Computed values

Formula; Symmetry; System; Method; Remark; Directionally averaged hole effective mass (harmonic mean) [m0]
Al₆N₅P; R3; -; WC; -; 0.861
ordered Cs₀.₅Na₀.₅Br; P4/nmm; (001)-plane biaxial strain: -0.75%; optB88-vdW; -; 1.290
CHP₅O₃; Cc; -; DFT-LDA; doubtful; 1.449
PbGe₃O₈; C2/m; -1.6% uniaxial deformation along [010]; SCAN; -; 1.457